compound & case & method & remark & result \\
\hline
low-cristobalite SiO₂(101) with 4.9 NH₂ per square nanometre & etch step (*O)3Si(NH2) + HF(g) + H2O(g) → (*O)2SiF(NH2) + *OH + H2O(g) (HF breaking the Si-O back bond, with H2O as the proton's relay), 1.63 nm² cell & HSE06-D3(BJ)//r2SCAN+rVV10 & the surface is metastable, as it has a lower form & theoretical E_g of the thin slab before reaction, surface states included 6.05 eV; highest occupied level of the slab relative to the vacuum level before reaction -6.70 eV; slab conduction band minimum (CBM) including surface states, relative to vacuum, before reaction -0.64 eV; theoretical band gap E_g of the thin slab after reaction (surface states included, any gas-phase product removed) 6.07 eV; E_HOMO − E_vac of the slab (after the step, any gaseous product desorbed) -6.88 eV; lowest unoccupied eigenvalue of the reacted slab, referenced to the vacuum level, with no gas-phase products present -0.80 eV \\
Ge(111) with a monolayer of H (one on each outermost Ge atom) & etch step (*Ge)Ge(OH)3 + H2O(g) + NH3(g) → *GeH + Ge(OH)4(g) + NH3(g) (H2O breaking the last Ge-Ge back bond, with NH3 as the proton's relay; once the site has reacted with 2 H2O), 1.25 nm² cell & HSE06-D3(BJ)//r2SCAN+rVV10 & its k-points omit Γ, so the gap may be too wide; may include the relief of strain in an etched pit & theoretical band gap E_g of the thin slab after reaction (surface states included, any gas-phase product removed) 1.90 eV; E_HOMO − E_vac of the slab (after the step, any gaseous product desorbed) -4.88 eV; lowest unoccupied eigenvalue of the reacted slab, referenced to the vacuum level, with no gas-phase products present -2.99 eV \\
Si(110) with a monolayer of F (one on each outermost Si atom) & etch step (*Si)(*SiF)SiF2 + F(g) → (*SiF)SiF3 + *Si• (F• breaking the Si-Si back bond; once the site has reacted with 1 F2), 1.25 nm² cell & HSE06-D3(BJ)//r2SCAN+rVV10 & its k-points omit Γ, so the gap may be too wide & theoretical E_g of the thin slab before reaction, surface states included 2.45 eV; highest occupied level of the slab relative to the vacuum level before reaction -7.45 eV; slab conduction band minimum (CBM) including surface states, relative to vacuum, before reaction -4.99 eV; theoretical energy gap E_g of the thin slab with its surface states after reaction, before product desorption 1.50 eV \\
NH₂/NH-terminated β-Si₃N₄(101̄0) (4.5 NH₂/nm², 4.5 NH/nm²) & etch step (*N)SiF3 + HF(g) + H2O(g) → *NH + H2O(g) + SiF4(g) (HF breaking the last Si-N back bond, with H2O as the proton's relay; once the site has reacted with 2 HF; the site also has a dative bond to *NH2), 1.32 nm² cell & HSE06-D3(BJ)//r2SCAN+rVV10 & - & theoretical E_g of the thin slab before reaction, surface states included 4.70 eV; highest occupied level of the slab relative to the vacuum level before reaction -5.64 eV; slab conduction band minimum (CBM) including surface states, relative to vacuum, before reaction -0.94 eV; theoretical band gap E_g of the thin slab after reaction (surface states included, any gas-phase product removed) 4.58 eV; E_HOMO − E_vac of the slab (after the step, any gaseous product desorbed) -5.45 eV; lowest unoccupied eigenvalue of the reacted slab, referenced to the vacuum level, with no gas-phase products present -0.87 eV \\